DFT results

At the r2SCAN level, CsH5P2O6 (space group C2/c, no. 15) shows a computed bandgap of 7.14 eV.
According to HSE06, Rb3VS4 (space group Pnma, no. 62) has a computed bandgap of 2.73 eV.
According to HSE06, HgNpSnBr6 (space group P312) has a computed bandgap of 1.04 eV.
According to HSE06, K2Pa(PO4)2 (space group P-3, no. 147) has a computed bandgap of 3.35 eV.